Simulation summary

TS of the protolysis W(CH3)4(OH)2(g) + H2O(g) → W(CH3)3(OH)3(g) + CH4(g), singlet path / ωB97X-D3(BJ) / magnitude of ν_imag: 1262 1/cm / sum of Hirshfeld charges on the atoms of the first reactant: 0.05 e
transition state of the gas-phase protolysis Ni(EtCp)2 + HI → Ni(EtCp)I + EtCpH, triplet path; EtCpH: 1-ethylcyclopentadiene / ωB97X-D3(BJ) / magnitude of ν_imag: 1028 1/cm / sum of Hirshfeld charges on the atoms of the first reactant: 0.30 e / net spin population on the first reactant fragment: 1.95
transition structure for MoH(CH2CHCHCH2)2(CH3) formation from Mo(CH2CHCHCH2)2 and CH4 by gas-phase oxidative addition, triplet path / ωB97X-D3(BJ) / magnitude of ν_imag: 949 1/cm / r(C–H) for the extra bond linking the two reactants: 2.22 angstrom / Mayer bond index of the additional C–H bond joining the two reactants: 0.13 / sum of Hirshfeld charges on the atoms of the first reactant: 0.10 e / net spin population on the first reactant fragment: 1.78
second transition state in the aqueous cleavage of the Si-H bond of Si(SiH3)3-H (a cluster model of silicon) by water (helped by F⁻), 3 further explicit waters, etchant at 1 mol/L, associative path; at this point: Si-H breaks and H transfer / B3LYP-D4/C-PCM / magnitude of the imaginary frequency ν‡: 101 1/cm
TS of the protolysis ZrClI3(g) + HI(g) → ZrI4(g) + HCl(g), singlet path / ωB97X-D3(BJ) / magnitude of ν_imag: 488 1/cm / sum of Hirshfeld charges on the atoms of the first reactant: -0.06 e
transition state of the gas-phase reaction Mo(cyclo[CH2CHCHCHCHCHCH])(CO)2 + Si(CH3)(OSiH3)3 → Mo(cyclo[CH2CHCHCHCHCHCH])(Si(OSiH3)3)(CH3)(CO)2, singlet path; second reactant: a molecular model of a methyl; surface modeled: a low-k organosilicate / ωB97X-D3(BJ) / magnitude of ν_imag: 100 1/cm / sum of Hirshfeld charges on the atoms of the first reactant: 0.21 e
transition state of the gas-phase reaction CoCp(CO)2 + Si(OCH3)(OSiH3)3 → Co(CH3O)(CO)2 + Si(OSiH3)3(cyclo[CHCHCHCHCH]), singlet path, step 1 of 2; second reactant: a molecular model of a methoxy group; surface modeled: silica / ωB97X-D3(BJ) / magnitude of ν_imag: 135 1/cm / sum of Hirshfeld charges on the atoms of the first reactant: 0.30 e
the transition state of the gas-phase ligand exchange Ti(CH3)Cl3 + SiH(CH3)3 → TiHCl3 + Si(CH3)4, singlet path / ωB97X-D3(BJ) / magnitude of ν_imag: 209 1/cm / r(Ti–Si) for the extra bond linking the two reactants: 2.73 angstrom / Mayer bond index of the additional Ti–Si bond joining the two reactants: 0.41 / sum of Hirshfeld charges on the atoms of the first reactant: -0.16 e
transition state of the gas-phase insertion Pt(MeCp)(CH3)3 + SiHCl → Pt(SiHClCH3)(MeCp)(CH3)2, singlet path / ωB97X-D3(BJ) / magnitude of ν_imag: 205 1/cm / sum of Hirshfeld charges on the atoms of the first reactant: 0.18 e
transition state for gas-phase ligand exchange between SnH3(CH3) and SiH4 to give SnH4 and SiH3CH3, singlet path / ωB97X-D3(BJ) / magnitude of ν_imag: 576 1/cm / r(Sn–Si) for the extra bond linking the two reactants: 2.84 angstrom / Mayer bond index of the additional Sn–Si bond joining the two reactants: 0.30 / sum of Hirshfeld charges on the atoms of the first reactant: 0.16 e
transition structure for PtH(CH3O)(CH3)2(CO) formation from Pt(CH3)2(CO) and CH3OH by gas-phase oxidative addition, singlet path / ωB97X-D3(BJ) / magnitude of ν_imag: 817 1/cm / sum of Hirshfeld charges on the atoms of the first reactant: 0.21 e
transition state of the gas-phase oxidative addition Mo(CH2CHCH2)Cp(CO) + CH4 → MoH(CH2CHCH2)(CH3)Cp(CO), singlet path / ωB97X-D3(BJ) / magnitude of ν_imag: 928 1/cm / r(C–H) for the extra bond linking the two reactants: 1.79 angstrom / Mayer bond index of the additional C–H bond joining the two reactants: 0.14 / sum of Hirshfeld charges on the atoms of the first reactant: 0.08 e
TS of the protolysis AlH(CH3)2(g) + PH3(g) → Al(CH3)2(PH2)(g) + H2(g), singlet path / ωB97X-D3(BJ) / magnitude of ν_imag: 1150 1/cm / r(Al–H) for the extra bond linking the two reactants: 1.74 angstrom / Mayer bond index of the additional Al–H bond joining the two reactants: 0.26 / sum of Hirshfeld charges on the atoms of the first reactant: 0.00 e
the transition state of the gas-phase reaction Ru(C2H5)Cp(CO)2 + Si(OH)3(Si(OH)3) → Ru(Si(OH)3)(C2H5)(CO)2 + Si(OH)3(cyclo[CHCHCHCHCH]), singlet path, step 2 of 2; second reactant: a molecular model of an oxygen vacancy, which is an Si-Si bond; surface modeled: silica / ωB97X-D3(BJ) / magnitude of ν_imag: 120 1/cm / r(Ru–Si) for the extra bond linking the two reactants: 2.74 angstrom / Mayer bond index of the additional Ru–Si bond joining the two reactants: 0.31 / sum of Hirshfeld charges on the atoms of the first reactant: 0.16 e
isolated-molecule transition state of the protolysis AlH(CH3)2 + CH3C(O)OH → AlH(CH3C(O)O)(CH3) + CH4, singlet path / ωB97X-D3(BJ) / magnitude of ν_imag: 1028 1/cm / sum of Hirshfeld charges on the atoms of the first reactant: -0.06 e
transition state of the gas-phase protolysis Ni(CH2CHCH2)Cp + CH3CH(CH3)OH → Ni(CH3CH(CH3)O)Cp + CH3CHCH2, singlet path / ωB97X-D3(BJ) (remark: spin-contaminated) / magnitude of ν_imag: 1459 1/cm / sum of Hirshfeld charges on the atoms of the first reactant: 0.04 e / absolute net spin population of the first-reactant fragment: 0.02
the transition state of the gas-phase ligand exchange Cu(acac)2 + Si2H6 → CuH(acac) + CH3C(O)CHC(CH3)OSiH2SiH3, doublet path; acac: acetylacetonate / ωB97X-D3(BJ) / magnitude of ν_imag: 66 1/cm / r(Cu–Si) for the extra bond linking the two reactants: 2.77 angstrom / Mayer bond index of the additional Cu–Si bond joining the two reactants: 0.25 / sum of Hirshfeld charges on the atoms of the first reactant: 0.24 e / net spin population on the first reactant fragment: 0.84
TS of the silylation ReCl5(g) + Si2H6(g) → Re(SiH3)Cl4(g) + SiH3Cl(g), triplet path / ωB97X-V / magnitude of ν_imag: 286 1/cm / r(Re–H) for the extra bond linking the two reactants: 1.78 angstrom / Mayer bond index of the additional Re–H bond joining the two reactants: 0.45 / sum of Hirshfeld charges on the atoms of the first reactant: -0.13 e / net spin population on the first reactant fragment: 1.58
transition state of the gas-phase abstraction MoO2(acac)2 + CH3 → MoO2(CH3C(O)CHC(CH2)O)(acac) + CH4, doublet path; acac: acetylacetonate / ωB97X-D3(BJ) / magnitude of ν_imag: 1655 1/cm / sum of Hirshfeld charges on the atoms of the first reactant: -0.03 e / net spin population on the first reactant fragment: 0.45
transition state for gas-phase ligand exchange between Co(CH2CHCH2)(CO)3 and SiH2I2 to give CoI(CO)3 and SiH2ICH2CHCH2, singlet path / ωB97X-D3(BJ) / magnitude of ν_imag: 90 1/cm / r(Co–Si) for the extra bond linking the two reactants: 2.98 angstrom / Mayer bond index of the additional Co–Si bond joining the two reactants: 0.12 / r(Co–H) for the extra bond linking the two reactants: 2.04 angstrom / Mayer bond index of the additional Co–H bond joining the two reactants: 0.13 / sum of Hirshfeld charges on the atoms of the first reactant: 0.46 e
first transition state in the aqueous cleavage of the Si-O bond of Si(OH)F2-OH by water, 3 further explicit waters, in pure water, associative path; at this point: Si-O forms / B3LYP-D4/C-PCM (remark: the vibrations don't confirm a saddle) / magnitude of the imaginary frequency ν‡: 12 1/cm
transition state of the gas-phase oxidative addition Rh(Me-amd)(CO) + H2S → RhH(Me-amd)(SH)(CO), singlet path, step 2 of 2; Me-amd: N,N'-dimethylacetamidinate / ωB97X-D3(BJ) / magnitude of ν_imag: 515 1/cm / sum of Hirshfeld charges on the atoms of the first reactant: 0.11 e
the transition state of the gas-phase abstraction Rh(Me-amd)(CO)2 + NH2 → Rh(CH3NC(CH3)NCH2)(CO)2 + NH3, doublet path; Me-amd: N,N'-dimethylacetamidinate / ωB97X-D3(BJ) / magnitude of ν_imag: 482 1/cm / r(Rh–N) for the extra bond linking the two reactants: 2.04 angstrom / Mayer bond index of the additional Rh–N bond joining the two reactants: 0.62 / sum of Hirshfeld charges on the atoms of the first reactant: 0.16 e / net spin population on the first reactant fragment: 0.88
the transition state of the gas-phase protolysis SnCl4 + CH3CH(CH3)OH → Sn(CH3CH(CH3)O)Cl3 + HCl, singlet path / ωB97X-D3(BJ) / magnitude of ν_imag: 398 1/cm / sum of Hirshfeld charges on the atoms of the first reactant: -0.08 e
transition state of the gas-phase reaction CoCp2 + C6H5OH → Co(OC6H5)Cp + CpH, doublet path; second reactant: a molecular model of a phenolic hydroxyl; surface modeled: an oxidised carbon mask, or a resist / ωB97X-D3(BJ) / magnitude of ν_imag: 1146 1/cm / sum of Hirshfeld charges on the atoms of the first reactant: 0.08 e / net spin population on the first reactant fragment: 0.99
first transition state in aqueous cleavage of the Si-N bond of Si(NH2)3-NHSi(OH)3 (cluster model of silicon nitride) by HF with H3O⁺, 3 further explicit waters, etchant at 1 mol/L, its parts already together, associative path; at this point: Si-F forms / B3LYP-D4/C-PCM / magnitude of the imaginary frequency ν‡: 120 1/cm
the transition state of the gas-phase abstraction Zr(N(CH3)2)4 + CH3 → Zr(CH3NCH2)(N(CH3)2)3 + CH4, doublet path / ωB97X-D3(BJ) / magnitude of ν_imag: 1467 1/cm / sum of Hirshfeld charges on the atoms of the first reactant: 0.06 e / net spin population on the first reactant fragment: 0.45
the transition state of the gas-phase silylation Al(CH3)3 + Si2Cl6 → Al(SiCl3)(CH3)2 + SiCl3CH3, singlet path / ωB97X-D3(BJ) / magnitude of ν_imag: 135 1/cm / r(Al–Cl) for the extra bond linking the two reactants: 2.44 angstrom / Mayer bond index of the additional Al–Cl bond joining the two reactants: 0.43 / sum of Hirshfeld charges on the atoms of the first reactant: 0.04 e
transition state for gas-phase ligand exchange between SiHI2CH3 and Al(CH3)3 to give SiI2(CH3)2 and AlH(CH3)2, singlet path / ωB97X-D3(BJ) / magnitude of ν_imag: 63 1/cm / r(Si–Al) for the extra bond linking the two reactants: 2.58 angstrom / Mayer bond index of the additional Si–Al bond joining the two reactants: 0.30 / sum of Hirshfeld charges on the atoms of the first reactant: -0.16 e
transition state for gas-phase ligand exchange between Ti(C2H5)Cl3 and Zn(C2H5)2 to give Ti(C2H5)2Cl2 and Zn(C2H5)Cl, singlet path / ωB97X-D3(BJ) / magnitude of ν_imag: 27 1/cm / r(Ti–Zn) for the extra bond linking the two reactants: 2.80 angstrom / Mayer bond index of the additional Ti–Zn bond joining the two reactants: 0.17 / sum of Hirshfeld charges on the atoms of the first reactant: -0.15 e
transition structure for RuH2(C2H5)I(PF3)3 formation from RuH2(PF3)3 and CH3CH2I by gas-phase oxidative addition, singlet path / ωB97X-D3(BJ) / magnitude of ν_imag: 366 1/cm / sum of Hirshfeld charges on the atoms of the first reactant: -0.08 e
the transition state of the gas-phase abstraction SiH3N(CH3)2 + O → SiH3N(CH2)(CH3) + OH, triplet path / ωB97X-D3(BJ) / magnitude of ν_imag: 222 1/cm / sum of Hirshfeld charges on the atoms of the first reactant: 0.12 e / net spin population on the first reactant fragment: 0.33